Calculations on a surface Ru atom (bonded to O and 9 Ru, and to C of the adsorbate; 1.0 Å below the adsorbate-free surface's top heavy atom; one of 2 alike) beside reacted AlMe3 (split into C2H6Al (on O and Ru) and CH3 (on Ru)) on Ru(0001)-p(2×2)-O (θ = 1/4, hcp sites) (coverage 0.99 × 10¹⁴ cm⁻²) with RPBE ΔSCF on r2SCAN+rVV10 geometries (remark: its lab check passed, but had no case like this; other products may be lower) yield a Ru 3d5/2 binding energy (referenced to the Fermi level, calibrated to one measured line) of 280.09 eV and a Ru 3d5/2 chemical shift referenced to the substrate's own Ru 3d5/2 line of 0.10 eV. Calculations on a surface Ru atom (bonded to 6 Al and 4 Ru, and to Cl and Al of the adsorbate; 0.1 Å above the adsorbate-free surface's top heavy atom; one of 2 alike) beside intact adsorbed AlCl3 on bare RuAl (110) substrate (coverage 1.00 × 10¹⁴ cm⁻²) with RPBE ΔSCF on r2SCAN+rVV10 geometries (remark: its lab check passed, but had no case like this; its calibration, in a metal, may not carry over; at best metastable, as a reacted form is lower) yield a Ru 3d5/2 binding energy (referenced to the Fermi level, calibrated to one measured line) of 278.83 eV.